Computed values

initially bare rutile TiO2(110), after replacing 5.2 O per nm² by S, reaction O(surface) + H2S(g) → S(surface) + H2O(g), A = 1.15 nm² per surface cell
functional: rev-vdW-DF2//r²SCAN+rVV10
remark: not checked against measurements; sensitive to the slab's thickness
mean ΔE_rxn from zero up to this coverage: 0.63 eV
mean ΔE_rxn from 3.5 nm⁻² up to this coverage: 0.74 eV

the reaction CNH2* → CNH* + H* on Co/Si-terminated CoSi2(110)
functional: optB88-vdW//rev-vdW-DF2
remark: not checked against measurements
reaction energy relative to isolated adsorbed species, without coadsorbate interactions: 0.19 eV